DFT results

Q: What does LDA+SOC give for TaNb in P4/nmm?
A: The mean density of states in a window of roughly ±0.4 eV centred on EF is 1.386 states/eV per atom.

Q: What does LAK give for a Ga dopant on a Ge site (site 2 of 2) in Pt₂Ge in P31m (1 of 9 replaced)?
A: The mean density of states in a window of roughly ±0.4 eV centred on EF is 0.243 states/eV per atom.

Task: estimate the PBE result for TiTaC in Imma.
Answer: mean density of states in a window of roughly ±0.4 eV centred on EF 0.625 states/eV per atom

Q: What does BLYP give for a vanadium dopant on a Hf site (next to 1 C and 2 N) in Hf₄CN in Cmmm (12.5% V doping)?
A: The mean density of states in a window of roughly ±0.4 eV centred on EF is 0.507 states/eV per atom.

Q: What does r2SCAN give for a neutral Ti vacancy in ZrTiN₂ in P4/mmm (32-atom host supercell)?
A: The mean density of states in a window of roughly ±0.4 eV centred on EF is 0.405 states/eV per atom.

Task: estimate the PBE result for an As dopant on a S site in TaMoSSe₃ in P3m1 (1 of 4 replaced).
Answer: mean density of states in a window of roughly ±0.4 eV centred on EF 0.373 states/eV per atom

Q: What does PBE give for neutral W on the Nb site in WNb₂ in P3̄m1 (biaxial ε∥ = +1% in (0001) ({111} in cubic indices), 27 atoms/cell)?
A: The mean density of states in a window of roughly ±0.4 eV centred on EF is 0.874 states/eV per atom.

Q: What does GFN1-xTB (tight binding) give for Si₂CGe in R3m?
A: The mean density of states in a window of roughly ±0.4 eV centred on EF is 0.172 states/eV per atom.

Q: What does PBEsol give for Ni₃CuAl₄ in R3̄m?
A: The mean density of states in a window of roughly ±0.4 eV centred on EF is 0.330 states/eV per atom.

Task: estimate the LDA result for Zr3NbN4 in I4/mmm.
Answer: mean density of states in a window of roughly ±0.4 eV centred on EF 0.404 states/eV per atom

Task: estimate the PBEsol result for Nb₃As in Pm3̄n.
Answer: mean density of states in a window of roughly ±0.4 eV centred on EF 0.705 states/eV per atom

Task: estimate the MS2 result for HfZr₂W₃N₆ in P3.
Answer: mean density of states in a window of roughly ±0.4 eV centred on EF 0.137 states/eV per atom and excess enthalpy over a mechanical mixture of P3 ZrWN₂ and P3 HfWN₂ 4.376 meV per atom

Q: What does LDA give for an I dopant on a Se site in pyrite-type PdSe₂ (1 of 16 replaced)?
A: The mean density of states in a window of roughly ±0.4 eV centred on EF is 0.574 states/eV per atom.

Task: estimate the PBEsol result for a neutral Ru vacancy in WRuN in P4/nmm (24-atom host supercell).
Answer: mean density of states in a window of roughly ±0.4 eV centred on EF 0.671 states/eV per atom

Task: estimate the optB88-vdW result for CrMnSb2 in Pnnm.
Answer: mean density of states in a window of roughly ±0.4 eV centred on EF 0.631 states/eV per atom, spin polarisation of the electronic states near the Fermi level 3.37 % and maximum atom-resolved spin moment 3.362 μB

Task: estimate the PBE result for Hf₄CN₂ in I4̄m2.
Answer: mean density of states in a window of roughly ±0.4 eV centred on EF 0.496 states/eV per atom